amorphous InGaZnO4, O atom (bonded to 1 In, 1 Ga and 1 Zn; 3.43 Å from the defect) at an O vacancy (charge 0; the missing O was bonded to 3 In; nearest metals In at 1.7 Å, In at 1.8 Å, In at 2.1 Å, Zn at 3.1 Å and In at 3.2 Å); DFT (r2SCAN) (remark: such values missed their lab check; a learned potential made the glass); quadrupole coupling C_Q of ¹⁷O: 4.79 MHz; field-gradient asymmetry η: 0.82
amorphous indium gallium zinc oxide with an atomic ratio of In:Ga:Zn = 2:1:3, O atom (bonded to 2 In and 2 Zn; to 3 In and 1 Zn without the defect; 3.75 Å from the defect) at interstitial H (charge +1; as a hydroxyl; nearest metals In at 2.3 Å, Zn at 2.5 Å, In at 2.6 Å, Zn at 3.0 Å and In at 3.1 Å); LAK on r2SCAN geometries (remark: such values missed their lab check; a learned potential made the glass); quadrupole coupling C_Q of ¹⁷O: 2.72 MHz
glassy Ga2O3, O atom (bonded to 3 Ga; 3.10 Å from the defect) at an O vacancy (charge 0; the missing O was bonded to 3 Ga; nearest metals Ga at 1.5 Å, Ga at 1.7 Å, Ga at 2.2 Å, Ga at 3.3 Å and Ga at 3.5 Å); HSE06 on r2SCAN geometries (remark: such values missed their lab check; a learned potential made the glass); quadrupole coupling C_Q of ¹⁷O: 6.03 MHz
amorphous indium gallium zinc oxide with an atomic ratio of In:Ga:Zn = 1:4:1, O atom (bonded to 1 In and 2 Ga; 3.42 Å from the defect) at an O vacancy (charge +2; the missing O was bonded to 1 In and 2 Ga; nearest metals Ga at 2.4 Å, In at 2.5 Å, Ga at 2.9 Å, Ga at 2.9 Å and Ga at 3.3 Å); DFT (r2SCAN) (remark: such values missed their lab check; a learned potential made the glass); quadrupole coupling C_Q of ¹⁷O: 5.60 MHz; field-gradient asymmetry η: 0.28
amorphous indium gallium zinc oxide with an atomic ratio of In:Ga:Zn = 2:1:1, O atom (bonded to 2 In and 2 Zn at 1.98 to 2.15 Å), defect-free, melt-quenched sample 2; DFT (r2SCAN) (remark: such values missed their lab check; a learned potential made the glass); quadrupole coupling C_Q of ¹⁷O: -1.42 MHz; field-gradient asymmetry η: 0.14
amorphous In-Ga oxide (In:Ga = 1:2), O atom (bonded to 3 Ga; 3.90 Å from the defect) at interstitial H (charge +1; as a hydroxyl; nearest metals Ga at 2.5 Å, Ga at 2.5 Å, Ga at 2.7 Å, Ga at 3.3 Å and Ga at 3.5 Å); LAK on r2SCAN geometries (remark: such values missed their lab check; a learned potential made the glass); quadrupole coupling C_Q of ¹⁷O: 4.49 MHz
amorphous indium gallium zinc oxide with an atomic ratio of In:Ga:Zn = 4:1:1, O atom (bonded to 1 In, 2 Ga and 1 Zn; 3.39 Å from the defect) at an O vacancy holding one H (charge -1; as H on metal; the missing O was bonded to 3 In and 1 Zn; nearest metals Ga at 1.7 Å, In at 1.7 Å, In at 2.5 Å, In at 2.9 Å and Zn at 3.2 Å); HSE06 on r2SCAN geometries (remark: such values missed their lab check; a learned potential made the glass; metals trap two of the electrons, and in HSE06 such forms are almost never as stable as charge +1); quadrupole coupling C_Q of ¹⁷O: 1.55 MHz
amorphous In-Ga-Zn oxide (In:Ga:Zn = 10:1:1), O atom (bonded to 2 In and 2 Zn; 3.89 Å from the defect) at interstitial H (charge -1; as H on metal; nearest metals In at 2.0 Å, In at 2.0 Å, In at 2.5 Å, In at 3.0 Å and Zn at 3.1 Å); DFT (r2SCAN) (remark: such values missed their lab check; a learned potential made the glass; usually not the lowest form at this charge); quadrupole coupling C_Q of ¹⁷O: -1.70 MHz; field-gradient asymmetry η: 0.85
amorphous indium gallium zinc oxide with an atomic ratio of In:Ga:Zn = 3:1:1, O atom (bonded to 3 In and 1 Zn; to 3 In without the defect; 2.22 Å from the defect) at an O vacancy holding one H (charge +1; as H on metal; the missing O was bonded to 1 In and 3 Zn; nearest metals Zn at 2.0 Å, Zn at 2.1 Å, Zn at 2.4 Å, In at 2.5 Å and In at 3.0 Å); HSE06 on r2SCAN geometries (remark: such values missed their lab check; a learned potential made the glass); quadrupole coupling C_Q of ¹⁷O: 2.68 MHz
amorphous indium gallium zinc oxide with an atomic ratio of In:Ga:Zn = 5:1:6, O atom (bonded to 2 In and 2 Zn; 2.88 Å from the defect) at interstitial H (charge +1; as a hydroxyl; nearest metals Zn at 2.5 Å, Zn at 2.6 Å, In at 2.6 Å, In at 2.6 Å and In at 2.8 Å); HSE06 on r2SCAN geometries (remark: such values missed their lab check; a learned potential made the glass); quadrupole coupling C_Q of ¹⁷O: 2.18 MHz
glassy In2O3, O atom (bonded to 4 In at 2.14 to 2.28 Å) (the higher in coupling of 2 such), defect-free, melt-quenched sample 3; HSE06 on r2SCAN geometries (remark: such values missed their lab check; a learned potential made the glass; the sign means little, as η is near 1); quadrupole coupling C_Q of ¹⁷O: -2.01 MHz
amorphous In-Ga oxide (In:Ga = 2:1), O atom (bonded to 3 In and 1 Ga; 3.23 Å from the defect) at an O vacancy (charge 0; the missing O was bonded to 1 In and 2 Ga; nearest metals Ga at 2.0 Å, In at 2.1 Å, Ga at 2.3 Å, In at 2.4 Å and In at 3.2 Å); HSE06 on r2SCAN geometries (remark: such values missed their lab check; a learned potential made the glass); quadrupole coupling C_Q of ¹⁷O: -2.23 MHz
amorphous indium gallium zinc oxide with an atomic ratio of In:Ga:Zn = 2:2:1, O atom (bonded to 1 In, 1 Ga and 1 Zn at 1.86 to 2.12 Å), defect-free, melt-quenched sample 7; r2SCAN with semicore states (remark: such values missed their lab check; a learned potential made the glass); quadrupole coupling C_Q of ¹⁷O: 4.06 MHz
amorphous gallium-zinc oxide (2:1 Ga:Zn), O atom (bonded to 1 Ga and 2 Zn at 1.82 to 1.99 Å) (the higher in coupling of 2 such), defect-free, melt-quenched sample 1; r2SCAN with semicore states (remark: such values missed their lab check; a learned potential made the glass); quadrupole coupling C_Q of ¹⁷O: 4.27 MHz
amorphous indium gallium zinc oxide with an atomic ratio of In:Ga:Zn = 2:1:2, O atom (bonded to 1 In and 3 Zn; 3.73 Å from the defect) at interstitial H (charge -1; as a hydroxyl; nearest metals Zn at 2.3 Å, Zn at 2.4 Å, In at 2.5 Å, In at 2.7 Å and In at 3.3 Å); LAK on r2SCAN geometries (remark: such values missed their lab check; a learned potential made the glass; metals trap two of the electrons, and in HSE06 such forms are almost never as stable as charge +1; includes a lasting rearrangement of the glass); quadrupole coupling C_Q of ¹⁷O: 1.31 MHz
amorphous indium gallium zinc oxide with an atomic ratio of In:Ga:Zn = 1:1:4, O atom (bonded to 3 In and 1 Zn; 2.29 Å from the defect) at interstitial H (charge +1; as a hydroxyl; nearest metals Zn at 2.3 Å, Zn at 2.5 Å, Zn at 2.5 Å, In at 2.6 Å and Ga at 2.7 Å); LAK on r2SCAN geometries (remark: such values missed their lab check; a learned potential made the glass); quadrupole coupling C_Q of ¹⁷O: -2.27 MHz
amorphous gallium-zinc oxide (1:2 Ga:Zn), O atom (bonded to 1 Ga and 3 Zn; 3.66 Å from the defect) at an O vacancy holding two H (charge 0; as two H on metals; the missing O was bonded to 2 Ga and 1 Zn; nearest metals Ga at 1.8 Å, Zn at 2.0 Å, Zn at 2.5 Å, Zn at 2.6 Å and Zn at 3.5 Å); LAK on r2SCAN geometries (remark: such values missed their lab check; a learned potential made the glass; includes a lasting rearrangement of the glass; the sign means little, as η is near 1); quadrupole coupling C_Q of ¹⁷O: -2.86 MHz
amorphous indium gallium zinc oxide with an atomic ratio of In:Ga:Zn = 3:1:2, O atom (bonded to 3 In and 1 Zn; 1.91 Å from the defect) at interstitial H (charge -1; as a hydroxyl; nearest metals In at 2.3 Å, In at 2.4 Å, In at 2.4 Å, In at 2.8 Å and In at 2.9 Å); LAK on r2SCAN geometries (remark: such values missed their lab check; a learned potential made the glass; it may ionize in a larger cell; metals trap two of the electrons, and in HSE06 such forms are almost never as stable as charge +1); quadrupole coupling C_Q of ¹⁷O: 2.78 MHz
amorphous In-Ga-Zn oxide (In:Ga:Zn = 1:1:2), O atom (bonded to 1 In, 2 Ga and 1 Zn at 1.89 to 2.26 Å), defect-free, quenched sample 2; HSE06 on r2SCAN geometries (remark: such values missed their lab check; a learned potential made the glass); quadrupole coupling C_Q of ¹⁷O: 3.23 MHz